t-phase Hf0.5Zr0.5O2 (P42/nmc) with 3.12% Sr (cation-site basis) and 1.56% compensating O vacancies (O-site basis), in-plane lattice fixed to the polar phase's (111) plane at -3% biaxial strain, most stable orientation of this phase, one Zr16Hf15SrO63 special quasirandom structure | r²SCAN+rVV10 (remark: the tetragonal cell is distorted, and is tetragonal only on average) | average effective coordination number of O: 3.2 | mean bond length around O: 2.127 Å
zinc blende GaN with Zn on 4.17% of the cation sites and O on 4.17% of the anion sites, stress-free, one quasi-random Ga46Zn2N46O2 cell | r²SCAN+rVV10 | average effective coordination number of O: 3.8 | mean bond length around O: 1.996 Å
monoclinic (P21/c) ZrO2 with Y on 12.5% of the cation sites, Si on 6.25% of the cation sites and compensating vacancies on 3.12% of the O sites, stress-free, one quasi-random Zr26Y4Si2O62 cell | r²SCAN+rVV10 (remark: the monoclinic phase is strongly distorted) | average effective coordination number of O: 3.0 | mean bond length around O: 2.075 Å
polar Pca2₁ Hf0.5Zr0.5O2 containing Fe on 6.25% of cation sites together with compensating O-site vacancies on 1.56% of O sites, unstressed, disorder represented by a single Hf15Zr15Fe2O63 quasirandom cell | r²SCAN+rVV10 | average effective coordination number of O: 3.4 | mean bond length around O: 2.127 Å
polar orthorhombic (Pca21) Hf0.5Zr0.5O2 with La on 6.25% of the cation sites and compensating vacancies on 1.56% of the O sites, clamped to the polar phase's (001) plane at +3% biaxial strain, in its own lowest orientation, one quasi-random Hf15Zr15La2O63 cell | r²SCAN+rVV10 | average effective coordination number of O: 3.2 | mean bond length around O: 2.148 Å
wurtzite ZnO co-doped with Li (16.7% of cation sites) and Al (16.7% of cation sites), unstressed, disorder represented by a single Zn32Li8Al8O48 quasirandom cell | r²SCAN+rVV10 | average effective coordination number of O: 3.7 | mean bond length around O: 1.908 Å
Be-doped monoclinic Hf0.5Zr0.5O2 (P21/c) with Be on 3.12% of cation sites and charge-compensating vacancies on 1.56% of O sites, in-plane lattice fixed to the polar phase's (001) plane at 0% biaxial strain, most stable orientation of this phase, one Zr16Hf15BeO63 special quasirandom structure | r²SCAN+rVV10 | average effective coordination number of O: 3.3 | mean bond length around O: 2.102 Å
antipolar o-ZrO2 (Pbca) containing 6.25% Al and 3.12% Ge on a cation basis plus compensating V_O on 1.56% of the O sublattice, unstressed, disorder represented by a single Zr29Al2GeO63 quasirandom cell | r²SCAN+rVV10 | average effective coordination number of O: 3.3 | mean bond length around O: 2.114 Å
HfO2 with the monoclinic P21/c structure and dual cation substitution by Sc (3.12%) and Ta (3.12%), unstressed, disorder represented by a single Hf30ScTaO64 quasirandom cell | r²SCAN+rVV10 | average effective coordination number of O: 3.4 | mean bond length around O: 2.123 Å
polar orthorhombic (Pca21) HfO2 with Y on 6.25% of the cation sites and Nb on 6.25% of the cation sites, (001) film at +2% biaxial strain, one quasi-random Hf28Y2Nb2O64 cell | r²SCAN+rVV10 | average effective coordination number of O: 3.3 | mean bond length around O: 2.139 Å
Sc,Ta-codoped polar orthorhombic HfO2 (Pca2₁) with 6.25% Sc and 6.25% Ta on the cation sites, unstressed, disorder represented by a single Hf28Sc2Ta2O64 quasirandom cell | r²SCAN+rVV10 | average effective coordination number of O: 3.4 | mean bond length around O: 2.123 Å
monoclinic P21/c Hf0.5Zr0.5O2 doped with 9.38% Ge on the cation sites, unstressed, disorder represented by a single Zr15Hf14Ge3O64 quasirandom cell | r²SCAN+rVV10 | average effective coordination number of O: 3.2 | mean bond length around O: 2.094 Å
Y,Nb-codoped polar orthorhombic ZrO2 (Pca2₁) with 12.5% Y and 12.5% Nb on the cation sites, unstressed, disorder represented by a single Zr24Y4Nb4O64 quasirandom cell | r²SCAN+rVV10 | average effective coordination number of O: 3.3 | mean bond length around O: 2.135 Å
antipolar o-HfO2 (Pbca) containing 6.25% La and 6.25% Al on a cation basis plus compensating V_O on 3.12% of the O sublattice, unstressed, disorder represented by a single Hf28La2Al2O62 quasirandom cell | r²SCAN+rVV10 | average effective coordination number of O: 3.3 | mean bond length around O: 2.115 Å
ZrO2 with the monoclinic P21/c structure and dual cation substitution by Mg (3.12%) and Ta (6.25%), unstressed, disorder represented by a single Zr29Ta2MgO64 quasirandom cell | r²SCAN+rVV10 | average effective coordination number of O: 3.4 | mean bond length around O: 2.133 Å
polar orthorhombic (Pca21) Hf0.5Zr0.5O2 with Ti on 6.25% of the cation sites, clamped to the polar phase's (111) plane at -2% biaxial strain, in its own lowest orientation, one quasi-random Hf15Zr15Ti2O64 cell | r²SCAN+rVV10 | average effective coordination number of O: 3.4 | mean bond length around O: 2.113 Å
Sr-substituted Zn0.67Mg0.33O in the zinc blende structure, with a Sr cation site fraction of 8.33%, unstressed, disorder represented by a single Zn28Mg16Sr4O48 quasirandom cell | r²SCAN+rVV10 | average effective coordination number of O: 3.8 | mean bond length around O: 1.981 Å
antipolar orthorhombic (Pbca) Hf0.5Zr0.5O2 with Y on 6.25% of the cation sites, compensating vacancies on 1.56% of the O sites and uncompensated vacancies on 3.12% of the O sites, stress-free, one quasi-random Hf15Zr15Y2O61 cell | r²SCAN+rVV10 | average effective coordination number of O: 3.4 | mean bond length around O: 2.139 Å
polar orthorhombic (Pca21) Hf0.5Zr0.5O2 with Ce on 12.5% of the cation sites, (111) film at +2% biaxial strain, one quasi-random Hf14Zr14Ce4O64 cell | r²SCAN+rVV10 | average effective coordination number of O: 3.3 | mean bond length around O: 2.163 Å
ZrO2 with the monoclinic P21/c structure and dual cation substitution by Gd (12.5%) and Nb (12.5%), unstressed, disorder represented by a single Zr24Gd4Nb4O64 quasirandom cell | r²SCAN+rVV10 | average effective coordination number of O: 3.3 | mean bond length around O: 2.139 Å
polar orthorhombic (Pca21) Hf0.5Zr0.5O2 with Sr on 6.25% of the cation sites and compensating vacancies on 3.12% of the O sites, (111) film at +2% biaxial strain, one quasi-random Hf15Zr15Sr2O62 cell | r²SCAN+rVV10 | average effective coordination number of O: 3.2 | mean bond length around O: 2.143 Å
antipolar orthorhombic (Pbca) Hf0.5Zr0.5O2 with Ge on 6.25% of cation sites and uncompensated O vacancies on 3.12% of O sites, unstressed, disorder represented by a single Hf15Zr15Ge2O62 quasirandom cell | r²SCAN+rVV10 | average effective coordination number of O: 3.4 | mean bond length around O: 2.129 Å
polar orthorhombic (Pca21) Hf0.5Zr0.5O2 with La on 12.5% of the cation sites and compensating vacancies on 3.12% of the O sites, (001) film at +2% biaxial strain, one quasi-random Hf14Zr14La4O62 cell | r²SCAN+rVV10 (remark: the polar phase is strongly distorted) | average effective coordination number of O: 3.1 | mean bond length around O: 2.153 Å
polar orthorhombic (Pca21) ZrO2 with Lu on 6.25% of the cation sites and Nb on 6.25% of the cation sites, stress-free, one quasi-random Zr28Lu2Nb2O64 cell | r²SCAN+rVV10 | average effective coordination number of O: 3.4 | mean bond length around O: 2.139 Å